Within r2SCAN+rVV10, a top Cu atom (originally bonded to 3 Cl) carrying 1 C2H5 (the surface has 1 Cl fewer) on CuCl (110) surface (1.60 nm² cell) (remark: the whole slab distorted, so it may not be the real surface) is found to have a q_Bader(Cu) of 0.52 e, a total ligand charge from Bader analysis of -0.24 e, a displacement of the Cu atom away from the surface of 0.01 Å, a d_min(Cu–surface) of 2.33 Å and a number of bonds still linking the Cu atom to the surface of 2.